Calculated properties

We ran HSE06-D3(BJ)//r²SCAN+rVV10 on the reaction SiH3Me → SiCH5* + H* (SiH3Me = methylsilane) on dehydrated a-SiO2 (1.4 free OH nm⁻², strained and exposed Si) (1.45 nm² periodic slab model) (remark: r2SCAN+rVV10 missed its lab check on barriers; one patch of a glass that a learned potential made; the slab has a lower form) and found that its ΔE‡ (from the adsorbed state) is 0.41 eV and its apparent barrier (transition state vs. separated reactants) is -0.12 eV.
We ran r²SCAN+rVV10 on the etch step (*Si)SiCl3 → *SiCl + SiCl2(g) (SiCl2 leaving; once the site has reacted with 2 HCl) on Si(100)-(2×1):Cl with one Cl on each dimer atom (in-plane supercell area: 1.18 nm2) (remark: this method missed its lab check on barriers; includes the strain of a crowded layer) and found that its activation energy is 1.71 eV and its reverse activation energy from the adsorbed products is 0.70 eV.